PBEsol run on Ca5B3O9F (space group #8), at p = 2 GPa (remark: without LO-TO splitting) finished: highest optical phonon frequency at Γ = 1338 1/cm
PET-OMAD-S (machine-learned potential) run on ScPtP (space group #187) (remark: without LO-TO splitting) finished: highest optical phonon frequency at Γ = 359 1/cm
PBEsol run on CsSnF2Br (space group #8), uniaxially strained by -0.75% along [010] (remark: without LO-TO splitting) finished: highest optical phonon frequency at Γ = 387 1/cm
PET-OMAD-S (machine-learned potential) run on MgCd4Se5 (space group #119) (remark: without LO-TO splitting) finished: highest optical phonon frequency at Γ = 291 1/cm
GAM run on InGaBP3 (space group P63mc) (remark: without LO-TO splitting) finished: highest optical phonon frequency at Γ = 722 1/cm
r²SCAN run on Zn3MoO6 (space group R3), -1% biaxial strain in the (0001) plane (remark: without LO-TO splitting) finished: highest optical phonon frequency at Γ = 802 1/cm
r²SCAN run on Pt3HgO6 (space group #65) (remark: without LO-TO splitting) finished: highest optical phonon frequency at Γ = 675 1/cm
PBEsol run on AgHg2AlS4 (space group #121) (remark: without LO-TO splitting) finished: highest optical phonon frequency at Γ = 415 1/cm
r2SCAN+rVV10 run on WOBr3 (space group #12), uniaxially strained by -1% along [100] (remark: without LO-TO splitting) finished: highest optical phonon frequency at Γ = 526 1/cm
PET-OMat-S (machine-learned potential) run on stannite Ag2ZnSiS4 (remark: without LO-TO splitting) finished: highest optical phonon frequency at Γ = 487 1/cm
HSE06 run on γ-CsPbI3 (space group #62), under biaxial strain of +1% in the (001) plane, other dimensions fixed (remark: without LO-TO splitting) finished: highest optical phonon frequency at Γ = 113 1/cm
PET-OMAD-S (machine-learned potential) run on Ba2GaTaO6 (space group Fm-3m) (remark: without LO-TO splitting) finished: highest optical phonon frequency at Γ = 774 1/cm
r²SCAN run on Mg2Pb2S3Se (space group R3m) (remark: without LO-TO splitting) finished: highest optical phonon frequency at Γ = 339 1/cm
MACE-MPA-0 (machine-learned potential) run on Si2Ge3C (space group #44), (001) biaxial strain, ε = +1% (remark: without LO-TO splitting) finished: highest optical phonon frequency at Γ = 478 1/cm
PET-OMAD-S (machine-learned potential) run on Sc3B4 (space group Immm) (remark: without LO-TO splitting) finished: highest optical phonon frequency at Γ = 758 1/cm
MACE-MPA-0 (machine-learned potential) run on In3GaP3As (space group #8) (remark: without LO-TO splitting) finished: highest optical phonon frequency at Γ = 327 1/cm